Computed values

We ran PBEsol on Cd4SSe3 [P3m1] and found that its E_form is -0.58 eV/atom.
When KAg2SbSe4 [I-42m] is calculated with optB88-vdW (remark: doubtful: it includes the strain energy of another functional's geometry), the E_form is -0.34 eV/atom.
When MgBe2S3 [Cc, monoclinic] is calculated with LDA (remark: doubtful: it includes the strain energy of another functional's geometry), the E_form is -1.25 eV/atom.
We ran r2SCAN on MnNi5 [P-6m2, hexagonal] and found that its E_form is 0.05 eV/atom.
When SrMg2Sn2 [I4/mmm, tetragonal] is calculated with r²SCAN-L, the E_form is -0.47 eV/atom.
When RuNi2Ga3 [P4/mmm, tetragonal] is calculated with PBEsol, the E_form is -0.39 eV/atom.
When CaLaS2 [P4/mmm, tetragonal] is calculated with PET-MAD-S 1.6 (machine-learned potential), the E_form is -2.39 eV/atom.
When ordered MoGe0.5Si1.5 [Amm2, orthorhombic] is calculated with MS-PBEl, the E_form is -0.37 eV/atom.
We ran PBEsol on Cu3Zn [P4/mmm, tetragonal] and found that its E_form is -0.05 eV/atom. When Cu3Zn (phase not stated) is measured, the formation enthalpy is -30.1 kJ/mol, or -0.0781 eV/atom (298 K).
We ran optB88-vdW on Sn3Ge3S2Se2Te2 [Cm] and found that its E_form is -0.42 eV/atom.
We ran r²SCAN+rVV10 on Ag2Al2SSe3 [C2] and found that its E_form is -0.77 eV/atom.
When YSc2Rh3Ni6 [C2/m, monoclinic] is calculated with PET-OMat-S (machine-learned potential), the E_form is -0.41 eV/atom.
We ran r2SCAN on LaCoNiAs2 [I-4m2] (remark: doubtful: it relaxed to a cell whose proportions differ from the given one's by over 8%) and found that its E_form is -0.84 eV/atom.
When ordered AuTe0.5Se0.5 [Cmc21, orthorhombic] is calculated with HSE06 (remark: doubtful: it relaxed to a cell whose proportions differ from the given one's by over 8%), the E_form is 0.04 eV/atom.
We ran r²SCAN+D3(BJ) on Ca3Al2GaSi2NbO14 [C2, monoclinic] (remark: doubtful: it includes the strain energy of another functional's geometry) and found that its E_form is -3.17 eV/atom.
When PbGa2S2Se2 [Cccm, orthorhombic] is calculated with HSE06, the E_form is -0.72 eV/atom.